DFT results

Task: estimate the r2SCAN on HSE06 geometries result for the Hf(Si)–Zr(Si) complex in alpha-quartz silicon(IV) oxide [P3221] (charge +1, spin 1/2, about C1 symmetry, nucleus: O with 1 Si at 1.62 Å and 1 Zr at 1.93 Å, 2.48 Å from the atom with the most spin) (remark: in a test radical the isotropic part was over 25% off the all-electron value).
Answer: ¹⁷O isotropic hyperfine coupling constant -23.6 MHz and axial component of the ¹⁷O hyperfine tensor, (A∥ − A_iso)/2 -14.9 MHz

Q: What does HSE give for the Mg(Al)–Mg(Al) complex in theta-aluminium oxide (charge 0, spin 1, on the Al site with 6 O at a mean 1.93 Å and the Al site with 6 O at a mean 1.93 Å, about Ci symmetry, nucleus: O with 3 Al at 1.76 to 1.89 Å, 2.95 Å from the atom with the most spin, mean of 2 alike)?
A: The ¹⁷O isotropic hyperfine coupling constant is -2.50 MHz, the axial component of the ¹⁷O hyperfine tensor, (A∥ − A_iso)/2 is -2.61 MHz, the nuclear quadrupole coupling constant of ¹⁷O is 2.60 MHz, the asymmetry parameter of the electric-field-gradient (EFG) tensor is 0.24, the spin-up minus spin-down electron count in the atom's Voronoi cell is 0.028 electrons and the net s-electron spin within the atom's projector augmented-wave sphere is 0.001 electrons.

Task: estimate the HSE result for the Nb(Zr)–Vac(O) complex in monoclinic zirconium oxide [P21/c] (charge +2, spin 1/2, on the O site with 3 Zr at a mean 2.09 Å, about C1 symmetry, nucleus: O with 2 Zr at 2.04 to 2.15 Å and 1 Nb at 2.10 Å, 2.1 Å from the atom with the most spin).
Answer: ¹⁷O isotropic hyperfine coupling constant 3.43 MHz, axial component of the ¹⁷O hyperfine tensor, (A∥ − A_iso)/2 -3.87 MHz, nuclear quadrupole coupling constant of ¹⁷O 2.26 MHz, asymmetry parameter of the electric-field-gradient (EFG) tensor 0.89 and spin-up minus spin-down electron count in the atom's Voronoi cell 0.039 electrons

Task: estimate the HSE result for the Hf(Ga)–Zn(Ga) complex in monoclinic gallia (charge +1, spin 1/2, on the Ga site with 4 O at a mean 1.84 Å and the Ga site with 6 O at a mean 2.00 Å, about C1 symmetry, nucleus: O with 2 Ga at 1.90 to 2.02 Å and 1 Zn at 1.98 Å, with the most spin).
Answer: ¹⁷O isotropic hyperfine coupling constant -72.8 MHz, axial component of the ¹⁷O hyperfine tensor, (A∥ − A_iso)/2 -108 MHz, nuclear quadrupole coupling constant of ¹⁷O -9.23 MHz, asymmetry parameter of the electric-field-gradient (EFG) tensor 0.35, spin-up minus spin-down electron count in the atom's Voronoi cell 0.691 electrons and net s-electron spin within the atom's projector augmented-wave sphere 0.014 electrons

Task: estimate the DD-PBE0 on HSE06 geometries result for the H(i)–H(i) complex in bixbyite yttrium(III) oxide (charge +1, spin 1/2, about C1 symmetry, nucleus: O with 4 Y at 2.24 to 2.32 Å and 1 H at 2.54 Å, 2.54 Å from the atom with the most spin) (remark: this charge is never the stable one).
Answer: ¹⁷O isotropic hyperfine coupling constant -13.0 MHz, axial component of the ¹⁷O hyperfine tensor, (A∥ − A_iso)/2 -9.00 MHz, nuclear quadrupole coupling constant of ¹⁷O -1.22 MHz and spin-up minus spin-down electron count in the atom's Voronoi cell 0.051 electrons

Q: What does PBEsol on HSE06 geometries give for Na on Mg's site in MgO [Fm-3m] (charge 0, spin 1/2, about Cs symmetry, nucleus: O with 5 Mg at 2.02 to 2.12 Å and 1 Na at 2.21 Å, 3.09 Å from the atom with the most spin, mean of 2 alike) (remark: HSE06, which gave the structure, may spread the hole too far; its structure isn't quite that of the measured centre)?
A: The ¹⁷O isotropic hyperfine coupling constant is -0.99 MHz, the axial component of the ¹⁷O hyperfine tensor, (A∥ − A_iso)/2 is -5.83 MHz, the nuclear quadrupole coupling constant of ¹⁷O is 1.47 MHz and the spin-up minus spin-down electron count in the atom's Voronoi cell is 0.039 electrons.

Q: What does PBEsol on HSE06 geometries give for the Ta(Hf)–Zr(Hf) complex in monoclinic hafnium dioxide [P21/c] (charge 0, spin 1/2, about C1 symmetry, nucleus: O with 1 Ta at 2.15 Å, 1 Zr at 2.18 Å and 2 Hf at 2.21 to 2.27 Å, 2.15 Å from the atom with the most spin)?
A: The ¹⁷O isotropic hyperfine coupling constant is 2.28 MHz, the axial component of the ¹⁷O hyperfine tensor, (A∥ − A_iso)/2 is -4.40 MHz, the nuclear quadrupole coupling constant of ¹⁷O is -1.15 MHz and the spin-up minus spin-down electron count in the atom's Voronoi cell is 0.048 electrons.

Q: What does r2SCAN on HSE06 geometries give for Li on Zn's site next to Zn on Ga's site in InGaZnO4 [P2/m] (Ga and Zn ordered in rows, charge +1, spin 3/2, about C1 symmetry, nucleus: O with 1 Ga at 1.92 Å, 1 Li at 2.00 Å and 1 Zn at 2.05 Å, 3.34 Å from the atom with the most spin) (remark: in a test radical the isotropic part was over 25% off the all-electron value)?
A: The ¹⁷O isotropic hyperfine coupling constant is -29.6 MHz and the axial component of the ¹⁷O hyperfine tensor, (A∥ − A_iso)/2 is -35.6 MHz.

Task: estimate the PBEsol on HSE06 geometries result for Tc(Ti) in rutile (titanium(IV) oxide) (charge +1, spin 1, about C2 symmetry, nucleus: O with 1 Tc at 1.90 Å and 2 Ti at 2.03 to 2.07 Å, 1.9 Å from the atom with the most spin, mean of 2 alike).
Answer: ¹⁷O isotropic hyperfine coupling constant 1.12 MHz, axial component of the ¹⁷O hyperfine tensor, (A∥ − A_iso)/2 -5.84 MHz, nuclear quadrupole coupling constant of ¹⁷O -1.38 MHz and spin-up minus spin-down electron count in the atom's Voronoi cell 0.055 electrons

Q: What does DD-PBE0 on HSE06 geometries give for Ge on La's site in hexagonal La2O3 [P-3m1] (charge -2, spin 1/2, about C1 symmetry, nucleus: O with 3 La at 2.24 to 2.33 Å, 2.66 Å from the atom with the most spin) (remark: this charge is never the stable one)?
A: The ¹⁷O isotropic hyperfine coupling constant is -8.55 MHz, the axial component of the ¹⁷O hyperfine tensor, (A∥ − A_iso)/2 is -5.72 MHz, the nuclear quadrupole coupling constant of ¹⁷O is -1.33 MHz and the spin-up minus spin-down electron count in the atom's Voronoi cell is 0.050 electrons.

Task: estimate the r2SCAN on HSE06 geometries result for Ru(Sn) in rutile tin(IV) oxide [P42/mnm] (charge +1, spin 3/2, about D2h symmetry, nucleus: O with 3 Sn at 2.04 to 2.08 Å, 3.79 Å from the atom with the most spin, mean of 4 alike) (remark: in a test radical the isotropic part was over 25% off the all-electron value).
Answer: ¹⁷O isotropic hyperfine coupling constant -3.02 MHz and axial component of the ¹⁷O hyperfine tensor, (A∥ − A_iso)/2 -0.68 MHz

Q: What does DD-PBE0 on HSE06 geometries give for the N(O)–Ti(Hf) complex in ordered Hf0.5Zr0.5O2 [Pc] (polar orthorhombic phase, Hf and Zr in alternate (001) planes, charge 0, spin 1/2, on the O site with 2 Hf and 1 Zr at a mean 2.11 Å, about C1 symmetry, nucleus: O with 1 Hf at 2.05 Å, 1 Ti at 2.07 Å and 1 Zr at 2.16 Å, 2.62 Å from the atom with the most spin) (remark: this charge is never the stable one)?
A: The ¹⁷O isotropic hyperfine coupling constant is -8.99 MHz, the axial component of the ¹⁷O hyperfine tensor, (A∥ − A_iso)/2 is -6.76 MHz and the spin-up minus spin-down electron count in the atom's Voronoi cell is 0.039 electrons.